DFT results

1. amorphous InGaZnO4 (a-InGaZnO4), O atom (bonded to 3 Ga; 2.65 Å from the defect) at interstitial H (charge -1; as H on metal; nearest metals In at 1.9 Å, In at 2.2 Å, Ga at 2.6 Å, Ga at 2.6 Å and Zn at 2.8 Å): r2SCAN (remark: such values missed their lab check; a learned potential made the glass; usually not the lowest form at this charge) ¹⁷O quadrupolar coupling constant C_Q 5.97 MHz, η_Q 0.45